cubic Mg₆BiSbN (space group F-43m, cubic) by PET-MAD-S 1.6 (machine-learned potential) => bulk modulus 54 GPa
cubic TiNb₃ (space group Fm-3m, cubic) by MACE-MPA-0 (machine-learned potential) => bulk modulus 133 GPa
monoclinic Sc₅GaN₆ (space group C2/m, monoclinic) by MACE-MPA-0 (machine-learned potential) => bulk modulus 197 GPa
orthorhombic RuIrCo₄ (space group Amm2, orthorhombic) by GGA-PBEsol => bulk modulus 272 GPa
rhombohedral Co₂Pd₃ (space group R-3m, rhombohedral) by GGA-PBEsol => bulk modulus 213 GPa
Ba2Cu3O5 (space group Cmmm) by SevenNet-0 (machine-learned potential) => bulk modulus 92 GPa
monoclinic Mo₅Al (space group C2/m, monoclinic) by GGA-PBEsol => bulk modulus 241 GPa
triclinic ordered CuAlSeTe₀.₅S₀.₅ (space group P1, triclinic) by r²SCAN => bulk modulus 70 GPa
rhombohedral RuNi₄Si₁₀ (space group R-3m, rhombohedral) by GGA-PBEsol => bulk modulus 163 GPa
rhombohedral ZrTaCoNi₃ (space group R3m, rhombohedral) by EAM (force field) => bulk modulus 162 GPa
La5PtZn4 (space group P4/mmm) by PET-OMat-S (machine-learned potential) => bulk modulus 49 GPa
monoclinic InAlGaBP₄ (space group Pm, monoclinic) by SevenNet-l3i5 (machine-learned potential) => bulk modulus 63 GPa
cubic Li₄Mg₄Bi₃As (space group P-43m, cubic) by GGA-PBEsol => bulk modulus 37 GPa
Cs2Ga2P2O (space group C2/m) by SevenNet-l3i5 (machine-learned potential) => bulk modulus 19 GPa
hexagonal Sc₂PdGa₃ (space group P6₃/mmc, hexagonal) by GGA-PBEsol => bulk modulus 112 GPa
W2Ru2Cu3Ni (space group Fmmm) by GGA-PBEsol => bulk modulus 258 GPa